Calculated properties

* Pd (space group Fm-3m), (311) surface, 8.2 Å film: r2SCAN+SOC (remark: doubtful: it includes the strain energy of another functional's geometry) γ_surf 1.82 J/m^2 [experiment: Pd (fcc, Fm-3m): mean surface energy = 2.1 J/m²]
* Cu₅Sb(010) (space group C2/m), 3.7 Å film: EV93 theoretical VBM–CBM gap 0.00 eV